Crystal  Symmetry  System  Functional  Remark  Result
tetragonal GeSnSTe  #123  external pressure of 2 GPa  MACE-MPA-0 (machine-learned potential)  -  average volume per atom 26 Å3/atom
rhombohedral SrReF$_{6}$  #148  -  SevenNet-l3i5 (machine-learned potential)  without LO-TO splitting  top zone-centre optical mode 604 cm^-1
LiVS2  C2/m  -  PET-OMat-S (machine-learned potential)  -  E$_{f}$ -1.1 eV/atom
monoclinic ordered Ga$_{2}$S$_{0.5}$Se$_{2.5}$  #12  -  PET-OMAD-S (machine-learned potential)  -  average volume per atom 21 Å3/atom